Calculated properties

a calculation of effective masses (r2SCAN on HSE06's structure, without spin-orbit coupling) run on Mg2HgS3 (space group Cmc21) finished: vertical energy spacing from the valence band edge to the next band below = 0.02 eV